DFT results

Calculations on N on O's site next to N on O's site in rhombohedral LaAlO3 in R-3c (in its lowest form at each charge) with HSE06 (remark: rough, as the host's stress is far from linear; the supercell may bias an open shell's anisotropy; not checked against measurements) yield a lowest principal value of the elastic dipole (positive if it expands the crystal) (charge +3, Fermi level at the valence band top) of 16.0 eV, a middle principal value of the elastic dipole (positive if it expands the crystal) (charge +3, Fermi level at the valence band top) of 19.2 eV and a highest principal value of the elastic dipole (positive if it expands the crystal) (charge +3, Fermi level at the valence band top) of 21.1 eV.
With DD-r2SCAN, we obtain for F on O's site next to La on Zr's site in ZrSiO4 in I41/amd (in its lowest form at each charge) (remark: not checked against measurements) a lowest principal value of the elastic dipole (positive if it expands the crystal) (charge 0) of 23.2 eV, a middle principal value of the elastic dipole (positive if it expands the crystal) (charge 0) of 25.1 eV and a highest principal value of the elastic dipole (positive if it expands the crystal) (charge 0) of 28.4 eV.